First-principles data

When a (010)-oriented surface of CoGeS (P2_1/c, No. 14) (GeS-terminated, with Co beneath, from the bulk band edges) is calculated with HSE06 hybrid DFT, the conduction band minimum below the vacuum level is 4.71 eV.
When a (102)-oriented surface of chalcopyrite silver aluminium selenide (Se-terminated, with Ag2Al2Se2 beneath, from the bulk band edges) is calculated with HSE06 hybrid DFT, the conduction band minimum below the vacuum level is 4.12 eV.
We ran r2SCAN meta-GGA on the (10-10) surface of 6H-ZnSe (P63mc) (ending in half a plane of ZnSe over ZnSe, from the bulk band edges) and found that its conduction band minimum below the vacuum level is 4.14 eV. Measurements on ZnSe (F-43m) find an electron affinity of 4.09 eV (300 K).
We ran r2SCAN meta-GGA on a (31-1)-oriented surface of F6Ga2Mg (C2/c, No. 15) (terminated by half a plane of F, with F, half a plane of F and F beneath, from the bulk band edges) and found that its conduction band minimum below the vacuum level is 3.77 eV.
We ran r2SCAN meta-GGA on a (10-13)-oriented surface of AsO6SbZn (P-31c, No. 163) (terminated by half a plane of O, with SbO2, Zn, SbO2, 2 O and O beneath, from the bulk band edges) and found that its conduction band minimum below the vacuum level is 5.51 eV.
When the (11-22) surface of HoHSe (P-6m2) (ending in half a plane of HoHSe over HoHSe, from the bulk band edges) is calculated with r2SCAN meta-GGA (remark: 4f levels left out), the conduction band minimum below the vacuum level is 2.55 eV.
When a (100)-oriented surface of Al7Bi4CoO18 (P2, No. 3) (Bi-terminated, with AlO2 beneath, from the bulk band edges) is calculated with HSE06 hybrid DFT, the conduction band minimum below the vacuum level is 1.86 eV.
When a (100)-oriented surface of sodium strontium orthoborate (NaSrBO3) (P2_1/c, No. 14) (O-terminated, with O and NaSrB beneath, from the bulk band edges) is calculated with HSE06 hybrid DFT, the conduction band minimum below the vacuum level is 0.75 eV.
We ran HSE06 hybrid DFT on a (100)-oriented surface of C4H6O7Sr (P2_1, No. 4) (O-terminated, with half a plane of H and H beneath, from the bulk band edges) and found that its conduction band minimum below the vacuum level is 1.26 eV.
We ran HSE06 hybrid DFT on the (110) surface of Sm2SCl4 (C2/c) (ending in Cl over SmCl2, from the bulk band edges) (remark: 4f levels left out) and found that its conduction band minimum below the vacuum level is 2.50 eV.
When a (010)-oriented surface of BrNdS (P2_1/c, No. 14) (S-terminated, with Br beneath, from the bulk band edges) is calculated with HSE06 hybrid DFT (remark: 4f levels left out), the conduction band minimum below the vacuum level is 3.74 eV.
We ran r2SCAN meta-GGA on the (11-20) surface of RbMg(CO3)F (P-62m) (ending in 2 Rb over 2 O, from the bulk band edges) and found that its conduction band minimum below the vacuum level is -1.13 eV.